1. dimerized Si(100)-(2×1) surface saturated with one H atom per dimer atom, reaction Si-H* + HfCp2Cl2 → Si-Hf(C5H5)Cl2* + CpH (HfCp2Cl2 = dichlorobis(cyclopentadienyl)hafnium), supercell area of 1.18 nm²: optB88-vdW//r2SCAN+rVV10 (remark: r2SCAN+rVV10 missed its lab check on barriers) barrier height measured from the adsorbed state 2.09 eV, TS energy relative to separated reactants 1.36 eV
2. α-cristobalite SiO2(101) with 4.9 single silanols per nm², reaction O-Si(SiCl3)Cl2* + NH3 → O-Si(SiCl3)Cl(NH2)* + HCl (co-reactant's ligand exchange; following O-H* + Si2Cl6 → O-Si(SiCl3)Cl2* + HCl; the grafted Si is bonded to one O of the surface; SiCl3 = trichlorosilyl), 1.63 nm² cell: ωB97M-V//r2SCAN+rVV10 (remark: r2SCAN+rVV10 missed its lab check on barriers; the saddle covers only part of the step) ΔE‡ (from the adsorbed state) 0.61 eV, transition state energy with respect to the isolated reactants -0.25 eV, reverse activation energy from an intermediate 0.53 eV, overall barrier height, largest energy difference between any state and a later, higher one, counting desorption 1.03 eV